First-principles data

compound & symmetry & method & E_f [eV/atom] \\
\hline
MoOBr2I2 & C2/m & vdW-DF-cx & -1.1 \\
TaCuAg2Te4 & P-42m, #111 & SevenNet-l3i5 (machine-learned potential) & -0.3 \\